DFT results

1. 4H-carborundum, iron interstitial defect, 4H polytype, charge 0, spin 1, about C3v symmetry: r2SCAN on HSE06 geometries total net spin on carbon atoms 0.41 electrons, total net spin on iron atoms 1.50 electrons, total net spin on silicon atoms 0.09 electrons